r2SCAN run on ZrMnSi (Pnma) finished: bulk modulus = 127 GPa
r2SCAN run on beta-silicon nitride, boron interstitial (Bᵢ) (remark: with the framework broken) finished: binding energy of one added B atom = -5.70 eV
r2SCAN run on PdScSn (No. 190) finished: density = 7.70 g/cm³, energy above competing phases = -37 meV/atom, cohesive energy = 4.68 eV/atom, states at Fermi level = 0.33 per eV per atom
r2SCAN run on Mg2Pt3Si (R-3m) finished: formation energy = -0.87 eV/atom
r2SCAN run on Nb₅O₉Sr₂ (No. 123) finished: shear modulus = 109 GPa, Young's modulus = 276 GPa
HSEsol run on Ag₈Ga₇Mg₁₆SbTe₃₂ (No. 121) finished: calculated band gap = 1.37 eV
rev-vdW-DF2 run on IPrSi (No. 164) finished: density = 5.55 g/cm³, energy above competing phases = -25 meV/atom, states at Fermi level = 0.27 per eV per atom
r2SCAN+rVV10 run on SSc₂Sn (101̄4) surface (No. 166) finished: surface energy = 0.72 J/m2
r2SCAN run on Ba₆O₈Zr (No. 225) finished: net magnetic moment = 0.00 μB/atom
r2SCAN run on Ca₂P₂Zn (011) surface (No. 36) (remark: may be polar) finished: surface energy = 0.91 J/m2
r2SCAN run on NaZr2(AsO4)3 (R-3c) finished: density = 3.66 g/cm³, energy above competing phases = -33 meV/atom, cohesive energy = 5.33 eV/atom
the study of a defect (r2SCAN, against HSE06's band edges, with one trapped carrier's self-interaction removed) run on Bi₂O₁₀Se₃ (No. 15), substitutional tellurium on the selenium site (Te_Se) finished: defect's formation energy in mid-gap, under the growth that favours it = 0.09 eV
r2SCAN run on strontium lutetium oxide (No. 62), neutral oxygen vacancy defect (Vac_O), O-rich regime finished: formation energy = 7.07 eV
r2SCAN run on ErCuW2O8 (P2/c) finished: volume = 12.0 Å³/atom
r2SCAN run on BaSrHfSnO6 (F-43m) finished: density = 7.33 g/cm³, energy above competing phases = 19 meV/atom, cohesive energy = 6.11 eV/atom
HSE06 run on Cu₂In₂STe₃ (No. 5) finished: complexity factor of the holes in HSE06 = 0.8, hole mass in HSE06, in the lightest direction = 0.33 mₑ, hole mass in HSE06, in the heaviest direction = 0.86 mₑ, least vertical distance from the holes' band to the next, near its edge, in HSE06 = 0.07 eV, assured complexity factor of the holes in HSE06 = 0.8, assured density-of-states mass of the holes in HSE06 = 0.43 mₑ
r2SCAN+rVV10 run on Bi₂InTe (310) surface (No. 123) finished: surface energy = 0.41 J/m2
r2SCAN+U run on FeMn₂O₆Ta (No. 146) finished: largest atomic moment = 4.18 μB, magnetisation = 0.00 T, lead of parallel spins over the best other order = -64 meV per magnetic atom
the study of a defect (r2SCAN, against HSE06's band edges, with one trapped carrier's self-interaction removed) run on wurtzite aluminum nitride (No. 186), substitutional beryllium on the aluminum site (Be_Al) finished: defect's formation energy in mid-gap, under the growth that favours it = 0.95 eV
r2SCAN+rVV10 run on MgNi₃ (No. 221) finished: volume = 11.6 Å³/atom
DD-RSH-CAM with spin-orbit coupling run on bismite (bismuth(III) oxide) finished: calculated band gap = 3.61 eV; vs experiment: band gap 2.8 eV (α, monoclinic)
r2SCAN run on CaCo₃Si₂ (130) surface (No. 74) finished: work function = 3.78 eV
r2SCAN run on Co₂GaV (No. 225) finished: energy of the cheapest swap of two unlike atoms = 1.39 eV
HSE06 run on Ca2Si5N8 (Cc) finished: calculated least direct gap = 4.89 eV